r2SCAN with HSE06 band edges predicts that antisite Mg on the Cu sublattice in CuMgVO₄ (Cmcm) (remark: further charges may be stable) has a no. of unpaired electrons for defect charge +1 of 0.00 and a no. of unpaired electrons for defect charge 0 of 1.